DFT-PBEsol run on In4Ga2AlAs7 [R3m], neutral Al-on-Ga antisite (site 1 of 2), 56-atom cell, from the pure elements finished: E_form = -0.26 eV
r2SCAN+rVV10 run on AlTi₄GeC₂ [P6̄m2, #187], neutral Ge vacancy (VGe), 32-atom supercell, referenced to the pure elements (remark: doubtful: it includes the strain energy of another functional's geometry) finished: E_form = 2.42 eV
SevenNet-0 (machine-learned potential) run on magnesium cadmium zinc sulfide MgCd₄Zn₃S₈ [Pm, #6], neutral S vacancy (VS) (site 5 of 8), 32-atom supercell, referenced to the pure elements finished: E_form = 2.38 eV
DFT-r2SCAN run on Sc3Ni7B2 [C2/m], neutral Ni vacancy (12-fold site), 36-atom cell, from the pure elements finished: E_form = 2.46 eV
DFT (LDA) run on lead tin telluride Pb₅SnTe₆ [P2/m, #10], neutral antisite Te on the Pb sublattice (TePb) (site 2 of 3), 24-atom supercell, referenced to the pure elements (remark: doubtful: it includes the strain energy of another functional's geometry) finished: E_form = 1.69 eV
DFT-PBEsol run on strontium iridium silver germanide Sr₂Ir₃AgGe₄ [C222, #21], neutral Ir vacancy (VIr) (4-fold site), 30-atom supercell, referenced to the pure elements finished: E_form = 0.65 eV
DFT-PBEsol run on yttrium iridium phosphide Y₂Ir₅P₂ [P4/mmm, #123], neutral Ir vacancy (VIr) (12-fold site), 36-atom supercell, referenced to the pure elements finished: E_form = 1.87 eV
DFT-HSE06 run on Sc-Ru-Ga compound ScRuGa₅ [P4/mmm, #123], neutral Sc vacancy (VSc), 28-atom supercell, referenced to the pure elements (remark: doubtful: it includes the strain energy of another functional's geometry) finished: E_form = 2.88 eV
rev-vdW-DF2 run on W₃NbS₃Se₅ [Pm, #6], neutral Se vacancy (VSe) (site 1 of 5), 24-atom supercell, referenced to the pure elements (remark: doubtful: it includes the strain energy of another functional's geometry) finished: E_form = 2.36 eV
SevenNet-l3i5 (machine-learned potential) run on gold gallium telluride AuGaTe₂ [I4̄2d, #122], neutral interstitial O (Oᵢ), 32-atom supercell, referenced to the pure elements finished: E_form = -0.84 eV
DFT-PBEsol run on Mn-Rh-Ga compound MnRh₂Ga₄ [P4/mmm, #123], neutral antisite Rh on the Ga sublattice (RhGa), 28-atom supercell, referenced to the pure elements finished: E_form = 1.26 eV
DFT-PBEsol run on Sc3NiGa3Si2 [P31m], neutral Si vacancy, 27-atom cell, from the pure elements finished: E_form = 1.41 eV
DFT-r2SCAN run on potassium gold bromide K₂AuBr₄ [P4/mmm, #123], neutral Au vacancy (VAu), 28-atom supercell, referenced to the pure elements finished: E_form = 0.38 eV
DFT-r2SCAN run on barium scandium gold selenide BaScAuSe₃ [P2₁/m, #11], neutral antisite Au on the Sc sublattice (AuSc), 24-atom supercell, referenced to the pure elements finished: E_form = 6.14 eV
r2SCAN+rVV10 run on barium nickel oxide Ba₄NiO₆ [R3̄c, #167], neutral interstitial Li (Liᵢ), 44-atom supercell, referenced to the pure elements (remark: doubtful: it includes the strain energy of another functional's geometry) finished: E_form = -0.82 eV
r2SCAN+D3(BJ)-ATM run on potassium sodium lithium telluride K₂NaLiTe₂ [P4̄m2, #115], neutral antisite Li on the Na sublattice (LiNa), 48-atom supercell, referenced to the pure elements finished: E_form = -0.28 eV
N12 run on HfTi5Nb2N8 [I4/mmm], neutral Nb vacancy, 32-atom cell, from the pure elements (remark: doubtful: it includes the strain energy of another functional's geometry) finished: E_form = 2.54 eV
SCAN+rVV10 run on Ga₇P₂As₂Sb₃ [Cm, #8], neutral antisite Ga on the Sb sublattice (GaSb) (site 2 of 3), 28-atom supercell, referenced to the pure elements (remark: doubtful: it includes the strain energy of another functional's geometry) finished: E_form = 1.00 eV
DFT-PBEsol run on Pd6InSb [P4/mmm], neutral Pd vacancy (site 2 of 2), 32-atom cell, from the pure elements finished: E_form = 1.28 eV
DFT-HSE06 run on Pt₂S₂SeTe [P2/m, #10], neutral antisite Pt on the Te sublattice (PtTe), 24-atom supercell, referenced to the pure elements (remark: doubtful: it includes the strain energy of another functional's geometry) finished: E_form = 0.67 eV
PET-OMat-S (machine-learned potential) run on Pd-Ag-Sn compound Pd₆Ag₅Sn [P2/m, #10], neutral Pd vacancy (VPd) (next to 6 Ag, 4 Pd and 2 Sn), 24-atom supercell, referenced to the pure elements finished: E_form = 1.00 eV
DFT-PBEsol run on ordered Si₀.₅Ge₀.₂₅Sn₀.₂₅ [R3m, #160], neutral Si vacancy (VSi) (next to 4 Ge), 32-atom supercell, referenced to the pure elements finished: E_form = 2.13 eV
rVV10 run on yttrium silver sulfide YAgS₂ [P3m1, #156], neutral antisite Y on the Ag sublattice (YAg), 36-atom supercell, referenced to the pure elements (remark: doubtful: it includes the strain energy of another functional's geometry) finished: E_form = -1.06 eV
BEEF-vdW run on Sn₂SiGe₃ [P1, #1], neutral Sn vacancy (VSn) (next to 3 Ge and 1 Sn), 24-atom supercell, referenced to the pure elements (remark: doubtful: it includes the strain energy of another functional's geometry) finished: E_form = 1.26 eV